{"formula": "S-adsorbed Nb(110) (θ = 13.0 S/nm², initially adsorbate-free surface)", "case": "0.92 nm² slab cell", "xc": "rev-vdW-DF2//r2SCAN+rVV10", "remark": "a rebuilt layer, which a real surface needn't reach; r2SCAN+rVV10 missed its lab check on level shifts", "work function [eV]": 4.29, "change in work function from the unmodified surface [eV]": -0.42}
{"formula": "tantalum arsenide", "sg": "I41md", "case": "free-standing (001) nanofilm (thickness 1.17 nm), non-symmetric slab, 8 layers of atoms, tantalum-terminated upper face decorated with ordered oxygen adatoms at an areal density of 8.4 nm⁻²", "xc": "RPBE on rescaled r2SCAN geometries", "remark": "this method missed its lab check on elements' work functions", "work function (mean of the top and bottom faces) [eV]": 4.97}